Computed values

Q: What does DFT-r2SCAN give for the (310) surface of Ti5Ru in C2/m?
A: The surface formation energy is 2.2 J m⁻².

Task: estimate the DFT-r2SCAN result for the (113) surface of LaInO in P4/nmm.
Answer: surface formation energy 0.6 J m⁻²

Q: What does r2SCAN+rVV10 give for the (111) Ba3Bi5 surface in Fdd2?
A: The surface formation energy is 0.6 J m⁻².

Q: What does DFT-r2SCAN give for the (103) La2Ni4CuSb3 surface in P-4m2 (NM calculation)?
A: The surface formation energy is 1.1 J m⁻².

Q: What does DFT-r2SCAN give for the (001) LaIrGe2 surface in Cmcm?
A: The surface formation energy is 1.1 J m⁻².

Q: What does DFT-r2SCAN give for the (110) YGaN2 surface in Pmc21?
A: The surface formation energy is 1.2 J m⁻².

Q: What does DFT-r2SCAN give for the (101) surface of Sr3AgZn in P21/m?
A: The surface formation energy is 0.5 J m⁻².

Task: estimate the r2SCAN+rVV10 result for the (001) surface of Cd3ZnTe4 in I-42m.
Answer: surface formation energy 0.5 J m⁻²

Task: estimate the r2SCAN+rVV10 result for the (311) YPt4Ag surface in F-43m.
Answer: surface formation energy 2.0 J m⁻²

Task: estimate the DFT-r2SCAN result for the (0001) La3Cu2 surface in R-3.
Answer: surface formation energy 0.8 J m⁻²

Q: What does r2SCAN+rVV10 give for the (100) SrO3 surface in Aea2?
A: The surface formation energy is 0.7 J m⁻².

Task: estimate the DFT-r2SCAN result for the (110) Y5AlTe4 surface in I4/m.
Answer: surface formation energy 0.6 J m⁻²

Task: estimate the r2SCAN+rVV10 result for the (013) Sc5Pd4Si6 surface in Immm.
Answer: surface formation energy 1.9 J m⁻²

Q: What does DFT-r2SCAN give for the (111) A15 V3Ir surface?
A: The surface formation energy is 3.4 J m⁻².

Q: What does r2SCAN+rVV10 give for the (11-23) Sr4TeSe3 surface in R3m?
A: The surface formation energy is 0.5 J m⁻².

Q: What does DFT-r2SCAN give for the (110) surface of Heusler Co2MnSi in Fm-3m?
A: The surface formation energy is 2.4 J m⁻².